Calculated properties

| compound | symmetry | case | method | remark | result |
|---|---|---|---|---|---|
| Ba1 Cs2 S4 Sn2(010) surface | C2/m | 4.1 Å thin film | HSE06 hybrid DFT | - | calculated minimum vertical band gap 1.968 eV |
| ZrPtZnIn | - | (110) film, about 9 Å thick | r2SCAN meta-GGA | doubtful | density of states within about 0.2 eV of the Fermi energy 0.257 states/eV per atom |
| Ga1 Mg2 Sn1 Sr2 | Pmc2_1 | - | r2SCAN meta-GGA | - | ΔHf -0.5 eV atom⁻¹ |
| Ba1 Ga1 Ir2 Sn1 | P4/nmm | neutral antisite Ir on the Sn sublattice (Ir(Sn)), supercell size: 30 atoms, reference: pure elements | DFT (PBEsol) | - | defect formation enthalpy ΔHf 1.6 eV |
| Hf1 Sc1 Zr6 | Amm2 | neutral antisite Sc on the Zr sublattice (Sc(Zr)) (site 2 of 4), supercell size: 32 atoms, reference: pure elements | DFT (PBEsol) | - | defect formation enthalpy ΔHf -0.1 eV |
| Al5 As3 Ga1 Sb3 | Pm | neutral Sb vacancy (V(Sb)) (site 3 of 3), 24-atom simulation cell | MS2 | - | calculated gap between the highest occupied and lowest unoccupied levels 0.000 eV |
| Ge1 In1 N2 Zr4(11-20) surface | P-6m2 | 8.1 Å thin film | HISS | doubtful: it includes the strain energy of another functional's geometry | specific surface energy 1.8 J/m² |
| Sc6Sn2O | Fm-3m | (111) surface, 10.2 Å film | MACE-MPA-0 (machine-learned potential) | - | specific surface energy 1.1 J/m² |
| HfFeGe | I4/mmm | (100) surface, 3.7 Å film | mBEEF | doubtful: it includes the strain energy of another functional's geometry | specific surface energy 2.2 J/m² |
| Fe2 Mn1 Ni2 Pt1 | Pm | Li-on-Ni substitution (Li(Ni)) (next to 6 Fe, 2 Mn, 3 Ni and 1 Pt), with 12.5% lithium | r2SCAN meta-GGA | - | density of states within about 0.4 eV of the Fermi energy 0.583 states/eV per atom; spin polarisation in the vicinity of the Fermi level -54.19 %; net magnetic moment of the simulation cell (spin only) 46.41 μ_B; maximum atom-resolved spin moment 3.867 μ_B |
| Al2 Ga2 N1 P3 | R3m | neutral N vacancy (V(N)), 32-atom simulation cell | r2SCAN meta-GGA | doubtful: a label or description may not fit the structure that was computed | mean outward displacement of first-shell atoms from the defect site -0.310 angstrom |
| Cd2 Ga1 Li1 S4 | I-42m | - | r2SCAN-L | - | ΔHf -1.0 eV atom⁻¹ |
| Mg2WRh3 | P4/mmm | Pb substituting for Mg, 1 in 8 | DFT (PBEsol) | - | density of states within about 0.4 eV of the Fermi energy 0.585 states/eV per atom |
| Co5 Ru1 Ta1 Ti1 | Pmm2 | - | HSE06 hybrid DFT | doubtful: it includes the strain energy of another functional's geometry | ΔHf 0.3 eV atom⁻¹ |
| Ga2 Sb1 Zr5 | Fmmm | neutral Ga self-interstitial (Ga(i)), supercell size: 32 atoms, reference: pure elements | r2SCAN meta-GGA | - | defect formation enthalpy ΔHf 1.2 eV |
| As1 Ga3 In3 P5 | Pm | Sn-on-Ga substitution (Sn(Ga)) (site 1 of 3), 1 out of 6 | r2SCAN meta-GGA | - | calculated gap between the highest occupied and lowest unoccupied levels 0.000 eV |